{"compound": "Mn2SeTe", "space_group": "No. 187", "system": "-2.4% [0001] uniaxial strain", "method": "AM05", "net magnetization [μB/atom]": 0.00}
{"compound": "ErMg", "space_group": "No. 221", "method": "DFT (LDA)", "net magnetization [μB/atom]": 1.13}
{"compound": "Fe4Pd", "space_group": "I4/mmm", "method": "DFT (PBEsol)", "net magnetization [μB/atom]": 2.23}
{"compound": "Zr2CoAsP", "space_group": "P63/mmc", "method": "DFT (PBE)", "net magnetization [μB/atom]": 0.10}
{"compound": "AlO6TiY2", "space_group": "No. 225", "method": "LAK", "net magnetization [μB/atom]": 0.08}
{"compound": "CdFe5O8", "space_group": "No. 216", "method": "DFT (LDA)", "net magnetization [μB/atom]": 0.94}
{"compound": "MnCoOS", "space_group": "Cm", "method": "DFT (PBE)", "net magnetization [μB/atom]": 0.00}
{"compound": "MgMnO6Ti2", "space_group": "No. 146", "method": "DFT (PBE)", "net magnetization [μB/atom]": 0.50}
{"compound": "As2BeCe2Te", "space_group": "No. 187", "system": "at 6 GPa", "method": "DFT (PBEsol)", "net magnetization [μB/atom]": 0.29}
{"compound": "MgNiO6Ti2", "space_group": "No. 146", "system": "at 7.5 GPa", "method": "vdW-DF-C09", "net magnetization [μB/atom]": 0.20}
{"compound": "MnS", "space_group": "No. 194", "method": "HSEsol", "net magnetization [μB/atom]": 0.00}
{"compound": "B2Fe3Ni", "space_group": "No. 63", "system": "biaxially strained by +1% in the (001) plane", "method": "DFT (PBEsol)", "net magnetization [μB/atom]": 0.92}
{"compound": "CoMn2O8Sb2", "space_group": "No. 14", "method": "DFT (r2SCAN)", "net magnetization [μB/atom]": 0.00}
{"compound": "Co4Mn2SbSi", "space_group": "No. 166", "method": "DFT (LDA)", "net magnetization [μB/atom]": 1.23}
{"compound": "AlMn2NbS6", "space_group": "No. 146", "method": "LAK", "net magnetization [μB/atom]": 0.73}
{"compound": "AlCrFe2", "space_group": "No. 225", "method": "DFT (PBEsol)", "net magnetization [μB/atom]": 0.24, "observed": "saturation moment per atom 0.417 μB (L2_1)"}